MgZrGa6 in P4/mmm, neutral Mg-on-Ga antisite (site 1 of 2), 32-atom cell
functional: r2SCAN+rVV10
density of electronic states g(E) within roughly 0.4 eV on either side of the Fermi level: 0.332 states/eV per atom

In4GaAs4Sb in Cm, (010) surface, 4.3 Å film
functional: MACE-MPA-0+D3(BJ) (machine-learned potential)
surface energy: 0.57 J m-2

ZrAgAl in Cmcm, #63
functional: r2SCAN
ΔE_f: -0.31 eV per atom

Cs2NaTiF6 in Fm-3m, neutral Ti interstitial, 30-atom cell, from the pure elements
functional: PBEsol
defect formation enthalpy ΔH_f: 4.15 eV

MgZn3Sn2O8 in C2/m, neutral Zn vacancy (6-fold site), 28-atom cell
functional: PBEsol
calculated largest eigenvalue gap in the neighborhood of the Fermi level: 1.431 eV
calculated energy gap between occupied and unoccupied states: 0.000 eV

Sb2SeTe2 in C2/m, #12, 2D slab, 2 layers
functional: LDA
electron affinity χ: 4.95 eV

YSc2Pd4Zn in R-3m, (11-20) surface, 11.4 Å film
functional: PBEsol
surface energy: 1.28 J m-2

Na2ScO6I in R-3, #148, (11-20) surface, 8.2 Å film
functional: HSE06
VBM depth below vacuum: 7.24 eV

In11SnSe12 in Cm, #8
functional: PBEsol
density of electronic states g(E) within roughly 0.4 eV on either side of the Fermi level: 0.173 states/eV per atom

Sc2Se3 in P21/m, #11, (010) surface, 9.5 Å film
functional: HSE06
calculated energy gap: 2.19 eV
measured: bulk Sc2Se3 (Fddd): band gap 2.13 eV

monoclinic In2Ge2O7
functional: LDA
calculated largest eigenvalue gap in the neighborhood of the Fermi level: 1.998 eV
calculated energy gap between occupied and unoccupied states: 1.998 eV
measured: band gap 4.43 eV

FeCo3Al2 in P4/mmm, #123, Ir dopant on a Co site (Ir_Co) (8-fold site), 1 in 12
functional: MGGAC
density of electronic states g(E) within roughly 0.4 eV on either side of the Fermi level: 0.239 states/eV per atom
spin polarization ratio near the Fermi energy: 26.63 %
net spin magnetisation per cell: 21.39 Bohr magnetons
maximum site-projected spin moment: 3.041 Bohr magnetons

Sr3CuSn3 in P-1
functional: HSE06
density of electronic states g(E) within roughly 0.4 eV on either side of the Fermi level: 0.267 states/eV per atom

Hf2Ti2N3 in P-1, #2, neutral vacancy on the N sublattice (V_N) (next to 3 Hf and 3 Ti), 35-atom cell
functional: r2SCAN
density of electronic states g(E) within roughly 0.4 eV on either side of the Fermi level: 0.409 states/eV per atom

Pd4AgSn in C2/m, #12, (100) surface, 8.4 Å film
functional: r2SCAN+D3(BJ)
WF: 4.40 eV

La2Fe2Al2C in C2/m, #12, (010) surface, 8.4 Å film
functional: HSE06
remark: doubtful: it includes the strain energy of another functional's geometry
surface energy: 1.67 J m-2